Calculated properties

monoclinic hafnium oxide (space group #14), Ca substitutional on Hf paired with a N substitutional on O (CaHf–NO), charge -2, spin 1/2, on the O site with 4 Hf at a mean 2.20 Å, about C1 symmetry, nucleus: Hf with 6 O at 2.04 to 2.30 Å and 1 N at 2.14 Å, 2.14 Å from the atom with the most spin
functional: PBEsol on HSE06 geometries
remark: the isotropic part lacks core polarization
isotropic ¹⁷⁷Hf hyperfine coupling a: -16.7 MHz
axial ¹⁷⁷Hf hyperfine coupling b (A∥ = a + 2b): 0.84 MHz

clean Ge(001) 2×1, reaction Si3H8(g) → SiH(SiH3)2* + H* (dissociative adsorption; SiH(SiH3)2 goes to the Sn atom and H to the Ge atom) at the two atoms of one dimer (bare Ge and bare Sn), 2.56 nm² cell
functional: RPBE//r²SCAN+rVV10
remark: r2SCAN+rVV10 missed its lab check on barriers; a lower path may exist; the saddle covers only part of the step
activation barrier (from the adsorbed state): 0.47 eV
transition-state energy (relative to the separated reactants): 0.74 eV

amorphous In-Ga-Zn oxide (In:Ga:Zn = 2:3:1), Ga atom (bonded to 4 O; 3.37 Å from the defect) at an O vacancy with one H 3.9 Å away (charge -1; as H on metal; the missing O was bonded to 1 In, 2 Ga and 1 Zn; the metals nearest to the vacant site are Zn at 1.5 Å, Ga at 1.8 Å, Ga at 2.1 Å, Zn at 2.6 Å and In at 3.6 Å)
functional: r²SCAN
remark: not checked against measurements; a learned potential made the glass; metals trap two of the electrons, and in HSE06 such forms are almost never as stable as charge +1; without the cell's charged background, about 0.2 eV higher per unit of positive charge; with the core hole its sign may differ
initial-state Ga 1s binding-energy shift (relative to its element's mean in the defect-free film): -0.26 eV
initial-state Ga 1s binding-energy shift (relative to the same atom without the defect): 0.04 eV

HCOOH on I-precovered Mo(321) (5.4 I/nm²), 1.11 nm² cell
functional: r²SCAN+rVV10//rev-vdW-DF2
remark: the same calculation in rev-vdW-DF2 missed its lab check on clean surfaces; the layer rearranges into a higher form than its reference, and a lower one may exist
adsorption energy (negative if bound): -0.81 eV
change in adsorption energy from the clean surface (positive if weaker): 1.24 eV

α-gallium nitride, interstitial Rh (Rhᵢ), charge 0, spin 1/2, about C1 symmetry
functional: DD-PBE0 on HSE06 geometries
net spin on all the Ga atoms: 0.03 electrons
net spin on all the N atoms: 0.39 electrons
net spin on all the Rh atoms: 0.58 electrons

perovskite-type SrZrO₃ with 1 Ca on the Zr sublattice and 1 vacancy on the O sublattice per 8 formula units, lowest arrangement found, stress-free, space group P1, pseudocubic axes a ≤ b ≤ c
functional: PBEsol on r²SCAN+rVV10 geometries
remark: not checked against measurements
mean Born effective charge of Ca along a: 2.14 e
mean Born effective charge of Ca along b: 2.94 e
mean Born effective charge of Ca along c: 3.00 e
mean Born effective charge of O along a: -2.65 e
mean Born effective charge of O along b: -2.69 e
mean Born effective charge of O along c: -2.70 e

zinc-blende gallium arsenide, Be substitutional on Ga paired with a Si substitutional on Ga (BeGa–SiGa), charge 0
functional: r²SCAN
remark: such values missed their lab check, which had only other elements; one k-point can split like atoms by about 0.3 eV
initial-state Ga 2p binding-energy shift from the perfect crystal (mean over 4 atoms 3.4 Å from the defect's centre): 0.04 eV
initial-state Ga 2p binding-energy shift from the perfect crystal (mean over 2 atoms 5.2 Å from the defect's centre): -0.10 eV
initial-state Ga 2p binding-energy shift from the perfect crystal (one atom 5.3 Å from the defect's centre): 0.14 eV
initial-state Ga 2p binding-energy shift from the perfect crystal (one atom 5.9 Å from the defect's centre): -0.07 eV
initial-state Ga 2p binding-energy shift from the perfect crystal (one atom 6.0 Å from the defect's centre): 0.16 eV

ML MoS₂, one impact of a neutral 5 eV O atom, incident along the normal, aimed at a point 0.1 Å from the highest Mo atom, on a line that passes 1.77 Å from S at the top and 1.80 Å from S at the top, slab at 0 K, depths below the host's highest atom, negative above it
functional: r²SCAN molecular dynamics
remark: one trajectory, not a mean
distance from the projectile to its nearest atom (at 1.2 fs): 3.36 Å
distance from the projectile to its nearest atom (at 9.2 fs): 2.85 Å
distance from the projectile to its nearest atom (at 17.3 fs): 2.38 Å
distance from the projectile to its nearest atom (at 25.8 fs): 1.99 Å
distance from the projectile to its nearest atom (at 35.2 fs): 1.72 Å
distance from the projectile to its nearest atom (at 50 fs): 1.44 Å

diamond cubic silicon, Au substitutional paired with a Bi substitutional (AuSi–BiSi), charge -1, spin 1/2, about C1 symmetry, nucleus: Au with 3 Si at 2.35 to 2.38 Å and 1 Bi at 2.78 Å, part of the defect, 2.38 Å from the atom with the most spin
functional: HSE
remark: transition-metal guests' couplings missed their lab check; the orbital term is left out, and may be large
isotropic ¹⁹⁷Au hyperfine coupling a: -44.6 MHz
axial ¹⁹⁷Au hyperfine coupling b (A∥ = a + 2b): 20.0 MHz

reaction Co(CH3CH(CH2)NC(CH3)NCH(CH3)CH3)(iPr-amd)* → Co(iPr-amd)* + CH3CH(CH2)NC(CH3)NCH(CH3)CH3* on Co(0001), iPr-amd: N,N'-diisopropylacetamidinate
functional: harmonic transition-state theory on r²SCAN+rVV10//rev-vdW-DF2
remark: the same calculation in rev-vdW-DF2 missed its lab check on barriers; the barrier may be far too high, as the path may not begin at the reactant's lowest pose
log10 of the backward rate constant in s⁻¹ (300 °C, per site at unit coverages): 5.9

hexagonal ZrB₂ (zirconium diboride) (space group #191), AlB2-type structure, in tension along [2-1-10], other stresses relaxed
functional: r²SCAN
remark: past the first instability in r2SCAN
true tensile stress (at 12.5% tensile strain): 46.5 GPa
true tensile stress (at 15% tensile strain): 51.5 GPa
true tensile stress (at 17.5% tensile strain): 55.1 GPa
true tensile stress (at 20% tensile strain): 57.7 GPa
true tensile stress (at 22.5% tensile strain): 59.1 GPa
true tensile stress (at 25% tensile strain): 59.7 GPa

amorphous In-Ga oxide (In:Ga = 1:5), Ga atom (bonded to 4 O; 3.14 Å from the defect) at an O vacancy (charge +2; the missing O was bonded to 3 Ga; nearest metals Ga at 2.1 Å, Ga at 2.5 Å, Ga at 2.8 Å, Ga at 3.1 Å and Ga at 3.2 Å)
functional: HSE06 on r²SCAN geometries
remark: such values missed their lab check; a learned potential made the glass
quadrupole coupling C_Q of ⁷¹Ga: -25.9 MHz

amorphous 2:1:3 indium-gallium-zinc oxide, Zn atom (bonded to 5 O; 3.41 Å from the defect) at an O vacancy (charge +2; the missing O was bonded to 1 In, 1 Ga and 2 Zn; nearest metals Zn at 2.1 Å, Zn at 2.3 Å, In at 2.4 Å, Ga at 2.4 Å and Zn at 3.3 Å)
functional: r²SCAN
remark: not checked against measurements; a learned potential made the glass; without the cell's charged background, about 0.2 eV higher per unit of positive charge; with the core hole its sign may differ
initial-state Zn 1s binding-energy shift (relative to its element's mean in the defect-free film): 0.21 eV
initial-state Zn 1s binding-energy shift (relative to the same atom without the defect): 0.32 eV

amorphous 1:4:1 indium-gallium-zinc oxide, O atom (bonded to 1 In and 2 Ga; 3.69 Å from the defect) at an O vacancy holding one H (charge -1; as H on metal; the missing O was bonded to 1 In and 2 Ga; nearest metals Ga at 1.8 Å, Ga at 2.0 Å, In at 2.5 Å, Zn at 3.3 Å and Ga at 3.4 Å)
functional: HSE06 on r²SCAN geometries
remark: such values missed their lab check; a learned potential made the glass; it may ionize in a larger cell; metals trap two of the electrons, and in HSE06 such forms are almost never as stable as charge +1
quadrupole coupling C_Q of ¹⁷O: 6.58 MHz

amorphous Ga-Zn-O with Ga:Zn = 1:2, O atom (bonded to 1 Ga and 3 Zn; 2.93 Å from the defect) at an O vacancy (charge 0; the missing O was bonded to 4 Zn; nearest metals Zn at 1.7 Å, Zn at 1.8 Å, Zn at 2.0 Å, Zn at 3.1 Å and Zn at 3.3 Å)
functional: HSE06 on r²SCAN geometries
remark: such values missed their lab check; a learned potential made the glass
quadrupole coupling C_Q of ¹⁷O: 4.26 MHz

adsorbed Mg cluster of size n = 6 on Ir(111), lowest form found, unreacted with the surface
functional: GGA-PBEsol
remark: the same calculation in r2SCAN+rVV10 missed its lab check
binding energy per atom against isolated adatoms (positive if bound): -0.16 eV
energy to detach one atom as an isolated adatom: -0.23 eV
energy per atom relative to the bulk metal: -0.94 eV
binding energy per atom against free atoms (positive if bound): 2.65 eV
energy to split into adsorbed clusters of 4 and 2 atoms: -0.20 eV
energy to split into adsorbed clusters of 3 and 3 atoms: -0.39 eV

CO₂/Cu(100), clean surface, coverage 0.99 per nm², intact
functional: rev-vdW-DF2
remark: the same calculation in r2SCAN+rVV10 missed its lab check
adsorption energy (negative if bound): -0.14 eV

amorphous Ga-Zn-O with Ga:Zn = 1:5, O atom (bonded to 4 Zn; 3.40 Å from the defect) at an O vacancy holding two H (charge 0; as two H on metals; the missing O was bonded to 1 Ga and 3 Zn; nearest metals Ga at 1.6 Å, Zn at 2.1 Å, Zn at 2.2 Å, Zn at 3.0 Å and Zn at 3.5 Å)
functional: r²SCAN
remark: not checked against measurements; a learned potential made the glass; includes a lasting rearrangement of the glass; with the core hole its sign may differ
initial-state O 1s binding-energy shift (relative to its element's mean in the defect-free film): -0.74 eV
initial-state O 1s binding-energy shift (relative to the same atom without the defect): -0.31 eV

rhombohedral perovskite lanthanum aluminate, Mg substitutional on Al paired with interstitial H (Mg(Al)–Hᵢ), charge 0
functional: r²SCAN
remark: such values missed their lab check, which had only other elements
initial-state Al 2p binding-energy shift from the perfect crystal (one atom 4.2 Å from the defect's centre): -0.19 eV
initial-state Al 2p binding-energy shift from the perfect crystal (one atom 4.6 Å from the defect's centre): -0.21 eV

corundum (alumina), Ca substitutional on Al paired with a N substitutional on O (CaAl–NO), charge +1, spin 1/2, about C1 symmetry, nucleus: Al with 6 O at 1.80 to 2.03 Å, 3.47 Å from the atom with the most spin
functional: r²SCAN on HSE06 geometries
remark: this charge is never the stable one; the isotropic part lacks core polarization
isotropic ²⁷Al hyperfine coupling a: -5.08 MHz
axial ²⁷Al hyperfine coupling b (A∥ = a + 2b): 1.19 MHz

equilibrium between [Sr(C₃H₃O₄)(H₂O)₆]⁺ + H₂O and [Sr(C₃H₂O₄)(H₂O)₇] + H⁺ in water, ligand, in any protonation state: malonate
functional: r²SCAN-D4/SMD//B3LYP-D4 with 12 explicit outer waters
remark: the same calculation in ωB97M-V/SMD missed its lab check; the method's mean absolute error on like measurements is 2.6 log units
pKa at 25 °C: 1.4

O-precovered Ru(0001) (0.25 ML, hcp sites, 2×2), C atom (in CH3ClSi; bonded to 3 H and Si) of reacted SiMeCl3 (split into CH3ClSi (on O and Ru) and 2 × Cl (on Ru)), coverage 0.99 per nm²
functional: r²SCAN ΔSCF on r²SCAN+rVV10 geometries
remark: not checked against measurements; other products may be lower
core-level C 1s binding-energy shift (relative to C bonded to 3 H and Si in gaseous SiMeCl3, after adding the adsorbate-free surface's work function): -1.96 eV
initial-state part of the C 1s shift (relative to C bonded to 3 H and Si in gaseous SiMeCl3, after adding the adsorbate-free surface's work function): 0.01 eV
final-state (screening) part of the C 1s shift (relative to C bonded to 3 H and Si in gaseous SiMeCl3, after adding the adsorbate-free surface's work function): -1.97 eV

amorphous In-Zn-O with In:Zn = 1:3, O atom (neighbours Zn at 1.90 Å (which has 4 O), Zn at 2.01 Å (4 O), Zn at 2.02 Å (4 O), In at 2.08 Å (5 O); 2.39 Å from the defect) at an O vacancy (charge +2; the missing O was bonded to 2 In and 2 Zn; nearest metals Zn at 2.1 Å, Zn at 2.5 Å, In at 2.5 Å, Zn at 2.9 Å and In at 2.9 Å)
functional: LAK on r²SCAN geometries
remark: such values missed their lab check; a learned potential made the glass; includes a lasting rearrangement of the glass
quadrupole coupling C_Q of ¹⁷O: -1.99 MHz
field-gradient asymmetry η: 0.24

gas-phase reaction MoH2Cp2 + C6H5OH → MoH2(OC6H5)Cp + CpH, second reactant: a molecular model of a phenolic hydroxyl; surface modeled: an oxidised carbon mask, or a resist
functional: ωB97M-V//ωB97X-D3(BJ)
Eckart tunneling factor at the highest transition state (100 °C): 3.1
Eckart tunneling factor at the highest transition state (200 °C): 2
Eckart tunneling factor at the highest transition state (300 °C): 1.6
Eckart tunneling factor at the highest transition state (400 °C): 1.4

interstitial H hopping along the (101̄1) twin boundary in WC-type TaN
functional: RPBE
remark: not checked against measurements
migration barrier (along [1-210]): 2.29 eV
migration barrier (along [10-1-2]): 3.11 eV
migration barrier in the easiest direction minus the bulk's: 0.40 eV
migration barrier in the easiest direction minus the bulk's, plus the segregation energy: -0.71 eV

Al(CH₃O) adsorbed on the ZrAl₃(110) surface, D0₂₃ structure, Al-terminated
functional: rev-vdW-DF2
net Bader charge on the adsorbate: -0.43 e
work function change on adsorption (one adsorbate per 1.47 nm²): -0.40 eV
highest harmonic wavenumber of the adsorbate: 3022 cm-1

BF₂-OSi(OH)₃ + H₃PO₄ + H₃O⁺ reaction in water (B-O cleavage, borosilicate glass cluster model), 3 further explicit waters, etchant at 1 mol/L, its parts already together, associative path
functional: ωB97M-V/SMD//B3LYP-D4
remark: this method missed its lab check
Gibbs energy barrier at 25 °C (largest rise from the reactants or any minimum reached first): 51.5 kJ/mol
log10 of the Eyring rate per bond in s⁻¹ (25 °C, 1 mol/L of preassociated etchant): 3.8

m-phase HfO₂(001) on an amorphous SiO₂ layer, Hf atom (bonded to 6 O at 1.99 to 2.24 Å; 2.1 Å from the defect's centre; 1.1 Å into the monoclinic HfO2 from the interface) at an O vacancy (charge +2; 0.6 Å into the amorphous SiO2 from the interface) in a stack
functional: HSE06 ΔSCF
remark: atoms' shifts narrowly missed their lab check; one small model of the interface; the frozen core made Hf's shifts 21% too large in test molecules
core-level Hf 4f binding-energy shift (relative to the mean line inside the monoclinic HfO2 without the defect): 1.35 eV

the second transition state in the aqueous cleavage of the Si-N bond of Si(NH2)3-NH2 (a cluster model of silicon nitride) by HF2⁻ with NH4⁺, 3 further explicit waters, etchant at 1 mol/L, its parts already together, associative path; at this point: H transfer
functional: B3LYP-D4/C-PCM
magnitude of the imaginary frequency: 1055 cm-1

2H-WSe₂ (P63/mmc) with a substitutional C_Se density of 6.7×10²⁰ cm⁻³ (2.08% of the Se sublattice), bulk layered crystal, periodic array of neutral dopants, at the undoped r2SCAN+rVV10 lattice, no spin-orbit coupling
functional: TASK on r²SCAN+rVV10 geometries
remark: not checked against measurements; the valence band edge is ill-defined
shift on doping of the lowest level into which the valence band edge splits: -0.198 eV
spectral weight of the lowest level into which the valence band edge splits: 73 %
shift on doping of the second-lowest level into which the valence band edge splits: 0.663 eV
spectral weight of the second-lowest level into which the valence band edge splits: 22 %

α-cristobalite SiO2(101) with 4.9 single silanols per nm², reaction O-GaMe2* + MeNH2 → O-GaMe(NHMe)* + CH4 (co-reactant's ligand exchange; following O-H* + GaMe3 → O-GaMe2* + CH4; the grafted Ga is bonded to one O and one OH of the surface), 1.63 nm² cell
functional: RPBE//r²SCAN+rVV10
remark: r2SCAN+rVV10 missed its lab check on barriers
activation barrier (from the adsorbed state): 1.31 eV
transition-state energy (relative to the separated reactants): 0.57 eV
reverse barrier (from the adsorbed products): 1.00 eV

InGaZnO₄ in the amorphous state, Ga atom (bonded to 4 O; 3.45 Å from the defect) at an O vacancy holding one H (charge -1; as H on metal; the missing O was bonded to 2 Ga and 1 Zn; nearest metals Ga at 1.5 Å, Ga at 1.5 Å, Zn at 2.0 Å, Zn at 3.8 Å and In at 3.8 Å)
functional: HSE06 on r²SCAN geometries
remark: such values missed their lab check; a learned potential made the glass; metals trap two of the electrons, and in HSE06 such forms are almost never as stable as charge +1
quadrupole coupling C_Q of ⁷¹Ga: 11.0 MHz